Simulation summary

Q: What does r2SCAN with semicore states give for an O atom (bonded to 2 In and 2 Zn at 1.96 to 2.26 Å) in amorphous In-Ga-Zn oxide (In:Ga:Zn = 1:4:1) (defect-free, quenched sample 8) (remark: such values missed their lab check; a learned potential made the glass; the sign means little, as η is near 1)?
A: The ¹⁷O QCC (C_Q) is 1.93 MHz.

Q: What does TASK on r2SCAN+rVV10 geometries give for a shorted capacitor of tetragonal (P4mm) BaTiO3 (001) between Ru(0001) electrodes (11 cation planes thick, ending in BaO, hcp Ru strained to fit the film, single domain) (remark: not checked against measurements; an interface reacted)?
A: The internal electric field along the film normal (positive along the polarization) is 0.6 MV/cm.

Q: What does r2SCAN+rVV10 give for the band of the rock of CH3 bonded to Si (mixed with the antisymmetric Si-C stretch of CH3 bonded to Si; the 3rd highest in wavenumber of 3 such; 2 modes per cell) at the reacting site before the step O-SiMe3* + AlMe3 → O-AlMe2* + SiMe4 (earlier: SiMe3(NMe2) binds at O-H and loses NMe2 as HNMe2) on α-Al2O3(0001) (hydroxylated, bridging OH: 15.3 nm⁻²) (1.4 nm² cell)?
A: The weight of the assigned motion in the band is 48 %.

Task: estimate the r2SCAN+rVV10//rev-vdW-DF2 result for the reaction HCOOH* → HCOO* + H* on Ru(0001) precovered with 9.8 O per nm² (1.02 nm² cell) (remark: the same calculation in rev-vdW-DF2 missed its lab check on clean surfaces' barriers).
Answer: activation energy from the adsorbed reactant 0.83 eV, reverse reaction barrier with respect to separately adsorbed products 1.21 eV and change in transition-state energy from the clean surface, with both energies relative to the gas 0.32 eV

Task: estimate the ωB97X-D3(BJ) result for the product complex of the gas-phase ligand exchange Ti(CH3)3Cl + Al(CH3)3 → Ti(CH3)4 + Al(CH3)2Cl (singlet).
Answer: entropy minus the summed entropies of the isolated reactants, all at 1 bar and 298 K -191.8 J/(mol K) and sum of Hirshfeld charges on the atoms of the first reactant 0.05 e

Q: What does PBE0-D3(BJ)/SMD//B3LYP-D4 give for aqueous-phase scission of the tin–oxygen bond in SnF3-OSn(OH)3 (a molecular model for SnO2) by the F⁻ ion (3 further explicit waters, etchant at 1 mol/L, a path on which the metal first binds the new group) (remark: this method missed its lab check; includes the metal's uptake of water; the metal may hold too few waters; forms with a further bridge, which can be much lower, were left out)?
A: The Gibbs free energy of the reactant complex relative to the separated reactants at 25 °C is -146.3 kJ/mol, the G(TS1) − G(separated reactants) for Sn–F bond formation with H transfer at 25 °C is -103.9 kJ/mol, the ΔG of the intermediate vs. separated reactants (bond intact, new ligand other than H2O on the metal, 25 °C) is -181.3 kJ/mol and the ΔG(separated reactants → product complex) at 25 °C is -151.1 kJ/mol.

Q: What does CCSD(T) with measured sublimation enthalpies and rev-vdW-DF2's formation energy of the solid give for the reaction Sc(N(CH3)2)3(g) + 3 Al(C2H5)3(g) → Al3Sc(s) + 3 CH3NCH2(g) + 9 C2H4(g) + 6 H2(g)?
A: The heat of reaction at 298 K (ΔH) is 9.14 eV.

Task: estimate the DFT-r2SCAN result for an O atom (bonded to 1 Ga and 2 Zn; 3.06 Å from the defect) at interstitial H (charge -1; as a hydroxyl; nearest metals Ga at 2.4 Å, Ga at 2.4 Å, Zn at 2.6 Å, Ga at 3.2 Å and Ga at 3.3 Å) in InGaZnO4 quenched into the amorphous state at 3 K ps⁻¹ (remark: not checked against measurements; a learned potential made the glass; it may ionize in a larger cell; metals trap two of the electrons, and in HSE06 such forms are almost never as stable as charge +1; without the cell's charged background, about 0.2 eV higher per unit of positive charge; with the core hole its sign may differ).
Answer: O 1s binding energy shift in the initial-state approximation, relative to the O mean in the pristine film -0.27 eV and initial-state O 1s core-level binding energy shift relative to the same atom in the defect-free structure 0.02 eV